{"compound": "2H-MoTe2", "system": "Mg_Mo", "method": "r2SCAN+rVV10", "Bader charge of the Mg atom (defect charge +1) [e]": 1.62, "Bader charge of the Mg atom (defect charge -2) [e]": 1.63}
{"compound": "unpassivated clean AlAs(110) surface", "system": "neutral Mg atom on Al's site, 1.36 nm² cell", "method": "r2SCAN+rVV10", "Bader charge of the Mg atom (in the top atomic layer) [e]": 1.56, "Bader charge of the Mg atom (in the second atomic layer) [e]": 1.59, "Bader charge of the Mg atom (in the third atomic layer) [e]": 1.59, "Bader charge of the Mg atom (in the fourth atomic layer) [e]": 1.59, "Bader charge of the Mg atom (in the sixth atomic layer) [e]": 1.59}
{"compound": "(110) surface of MgF2", "system": "top Mg atom (originally bonded to 5 F) carrying 2 I (the surface has 2 F fewer), 1.58 nm² cell", "method": "r2SCAN+rVV10", "remark": "a state may be metastable", "Bader charge of the Mg atom [e]": 1.77, "total Bader charge of the ligands [e]": -1.55, "outward displacement of the Mg atom [Å]": 0.12, "length of the Mg atom's shortest bond to the surface [Å]": 1.92, "number of the Mg atom's remaining bonds to the surface": 4}